Computed values

InGaPSb (space group P3m1), (11-20) surface, 6.3 Å film | PBEsol+D3(BJ) | calculated band gap 0.31 eV
Au2Al, thin (001)-oriented layer, ~11 Å thick | r2SCAN | work function 4.54 eV
La2Pd4ZnAl3 (space group C222) | r2SCAN | lattice constant c 10.04 Å
δ-Pd2Al3 (space group P-3m1), Zr substituting for Al (6-fold site), 11.1% Zr | HSE06 | density of states within about 0.4 eV of the Fermi level 0.268 states/eV per atom
orthorhombic Ta2Ge (space group Pnma), substitutional aluminum impurity at the germanium site, substituted fraction x = 1/8 | SOGGA11 (remark: doubtful: it includes the strain energy of another functional's geometry) | substitution energy 0.50 eV
Fe2In3GaSe8 (space group C2) | HSE06 | largest spin moment on one atom 3.487 μB
tetragonal Mg2GeSe4 (space group I-42m), (101) face, d_slab = 10.5 Å | r2SCAN | calculated smallest direct gap 2.297 eV [experiment: bulk Mg2GeSe4 (orthorhombic, Pnma): band gap 2.02 eV (single crystal)]
rhombohedral Cd4Hg2SSe5 (space group R3), neutral mercury-site vacancy (site 2 of 2), 24-atom host supercell, chemical potentials taken from the elemental phases | BEEF-vdW (remark: doubtful: it includes the strain energy of another functional's geometry) | defect formation energy 1.70 eV
monoclinic GeSi5 (space group P2/c), (010) face, slab thickness 10.9 Å, H-passivated | BLYP (remark: doubtful: the cell's symmetry or starting geometry may have kept it from a lower structure) | ionization potential 4.78 eV
orthorhombic Cd2OS (space group Cmc21), (110) face, d_slab = 10.5 Å | MS-B86bl (remark: doubtful: the cells may differ in a second way, such as a distortion that only some of them made, so their differences needn't come from the stated change) | electron affinity 4.51 eV
orthorhombic Ti3Ni2Si3 (space group Cmcm), neutral nickel-site vacancy, 48-atom host supercell, chemical potentials taken from the elemental phases | r²SCAN+rVV10 | defect formation energy 1.87 eV
orthorhombic Ca3MgO4 (space group Cmmm) | r2SCAN | calculated band gap 4.44 eV